Simulation summary

C substituting for Si at the Σ11 (113)[1-10] symmetric tilt grain boundary in fluorite NiSi2 (one solute atom per 0.72 nm²) was studied in RPBE (remark: not checked against measurements; the solute relaxes over 1 Å off that site), where its segregation energy from a substitutional site in bulk NiSi2 (negative if bound) (most stable site) equals -1.82 eV. Cl substituting for Ni at the metastable form of the coincidence interface of Si-terminated NiSi2(111) with O-terminated α-quartz SiO2(0001) (one solute atom per 0.88 nm², matched at 7:4 surface cells, rotated by 19.1°, SiO2 strained by 2.4% and 2.4%) was studied in PBEsol (remark: not checked against measurements; an idealized interface, with no sites tried inside the SiO2; the partner has distorted; the clean interface may be only metastable; a lower, rearranged form isn't counted; the solute relaxes over 1 Å off that site), where its segregation energy from a substitutional site in bulk NiSi2 (negative if bound) (most stable site) equals -4.88 eV.